Computed values

tetragonal Sc₅CN₄ (I4/m), (001) face | r²SCAN | surface formation energy: 1.4 J m⁻²
M'-GdTaO₄, (010) face | r2SCAN+rVV10 | semilocal EA: 3.28 eV | ionisation potential from a semi-local functional: 7.78 eV